According to r2SCAN, monoclinic RbTaO3 (C2/m) has a formation energy from the elements of -2.85 eV atom⁻¹.

At the r2SCAN level, Al4Si9P3 (P-4m2) shows an atomic volume of 20.6 Å³/atom.

According to HSE06, In4SiF8 (P-1) has a computed smallest direct gap of 0.34 eV.

According to r2SCAN+rVV10, ordered CsSe0.5S0.5 (Imm2) has a bulk elastic modulus of 14 GPa.

At the r2SCAN level, LiBaP (P-6m2) (remark: without LO-TO splitting) shows a highest-frequency Γ mode without LO–TO splitting of 371 cm⁻¹.

According to r2SCAN, Ti2WB4 (Imm2) has a formation energy from the elements of -0.93 eV atom⁻¹.

According to r2SCAN, CaZnGa (P-6m2) has a solar absorption efficiency of a flat surface of 35 %, a plasmonic figure of merit −ε′/ε″ at 800 nm of 0.11, a reflectance (800 nm) of 71 %, a visible light transmittance of a film 10 nm thick of 29 %, a reflectivity difference ΔR between polarisations at λ = 800 nm of 35 points and a ratio of the second-largest to the largest principal plasma energy of 0.57.

According to r2SCAN, YbCdGe (P-62m) has an atomic volume of 22.2 Å³/atom.

At the PBEsol level, Ti3SnC (Pm-3m) (wavelength: 450, thickness: 10) shows a smallest principal plasma frequency ħω_p of 1.94 eV, a reflectance (450 nm) of 51 %, a plasmonic figure of merit −ε′/ε″ at 450 nm of 0.00, a CIE 1976 lightness (L*) of 74, a redness (a*) of 7 and a b* color value (+ yellow, − blue) of -3.

At the r2SCAN+rVV10 level, ordered W0.5Mo0.5O3 (R3) shows a ρ of 6.07 g/cm^3, a formation energy ΔEcp relative to the most competing phases of 20 meV atom⁻¹ and an atomisation energy per atom of 6.13 eV atom⁻¹.

According to an optimally tuned hybrid (PBE-based), Li2SnO3 (C2/c) has a tuned short-range exact-exchange mixing parameter of 28.3 % and a position variance ⟨r²⟩ − ⟨r⟩² of the tuning Wannier function of 0.89 Å².

According to HSE06, Zr2CoIrBi2 (P-4m2) has a computed band gap Eg of 1.10 eV.

At the HSE06 level, AuGaCl4 (Cmcm) shows a computed band gap Eg of 3.59 eV.

At the r2SCAN level, Zr4SnN2S (P-6m2) shows an atomic volume of 16.2 Å³/atom.

At the r2SCAN level, Rh2CoGa (I4/mmm) shows an atomic volume of 13.2 Å³/atom.

According to r2SCAN, HfBeB (P-6m2) has a net magnetic moment μ of 0.00 μ_B/atom.